Computed values

diamond (Fd-3m) with As on 3.12% of the C sites (5.5×10²¹ cm⁻³), periodic array of neutral dopants, at the undoped r2SCAN lattice, no spin-orbit coupling by LAK on r²SCAN geometries (remark: not checked against measurements) => rms electron–defect scattering matrix element of the dopant multiplied by supercell volume Ω, for q = 1.25 Å⁻¹ at 0.34 eV from the conduction band edge 14 eV Å³
Sb-doped α-Ga₂O₃ (space group R-3c), 1.56% Sb on the Ga sublattice, 6.5×10²⁰ cm⁻³, neutral dopants on a regular lattice, r2SCAN cell of the dopant-free crystal, SOC off by TASK on r²SCAN geometries (remark: not checked against measurements) => rms electron–defect scattering matrix element of the dopant multiplied by supercell volume Ω, for q = 0.59 Å⁻¹ at 1.04 eV from the conduction band edge 120 eV Å³